| Compound | Symmetry | Theory | Result |
|---|---|---|---|
| hexagonal In3N | P6_3/m | DFT-r2SCAN | energy of formation 0.36 eV/atom |
| monoclinic C10N2SeF6 | P2_1 | r²SCAN+D4 | density 2.42 g/cm³; energy above competing phases 330 meV/atom |
| ClF6 | Im-3m | DFT-r2SCAN | density 2.49 g/cm³; energy above competing phases 40 meV/atom; cohesive energy 1.48 eV/atom; states at Fermi level 0.43 per eV per atom |
| tetragonal BaNd2CuO5 | P4/mbm | a test of r²SCAN's magnetic order (no splitting calculated) | mean altermagnetic splitting in HSE06 0.000 eV |